Q: What does one-shot HSE06 on r2SCAN+rVV10 orbitals and geometries give for a freestanding Hf0.5Zr0.5O2 membrane with (101) faces and 8 cation layers, derived from the polar oIII polymorph (Pca2_1) (polar axis along c, alternating Hf and Zr planes, 3 H2O adsorbed on each surface and 1 H⁺ transferred from the positive to the negative surface per 37 Å² cell) (remark: not checked against measurements; some molecules are loosely bound and turn easily; sensitive to the arrangement of H; the k-mesh can miss a band edge)?
A: The ionisation potential at the positive polar surface is 6.30 eV, the ionization potential (IP) of the negative polar face is 6.71 eV, the EA (positive polar face) is 0.87 eV, the electron affinity E_vac − E_C on the side with negative bound polarization charge is 1.29 eV and the calculated band gap (counting any surface states) is 5.42 eV.

Task: estimate the r2SCAN+rVV10 result for a freestanding HfO2 membrane with (110) faces and 6 cation layers, derived from the tetragonal P42/nmc polymorph (Miller indices based on a 3.6 × 3.6 × 5.2 Å unit cell, in-plane lattice constants relaxed with symmetry imposed, areas taken before relaxation, unpassivated) (remark: not checked against measurements; keeps its phase only while its symmetry is held; the k-mesh can miss a band edge).
Answer: ionisation energy (mean of both faces) 7.73 eV, electron affinity referenced to the mean vacuum level of the two surfaces 3.65 eV and calculated band gap (counting any surface states) 4.08 eV

Task: estimate the one-shot HSE06 on r2SCAN+rVV10 orbitals and geometries result for a freestanding ZrO2 membrane with (-101) faces and 8 cation layers, derived from the monoclinic P21/c polymorph (double-sided HCl adsorption, 3 per side per 35 Å² cell) (remark: not checked against measurements; sensitive to the arrangement of H; the k-mesh can miss a band edge).
Answer: ionisation energy (mean of both faces) 8.59 eV, electron affinity referenced to the mean vacuum level of the two surfaces 3.85 eV and calculated band gap (counting any surface states) 4.74 eV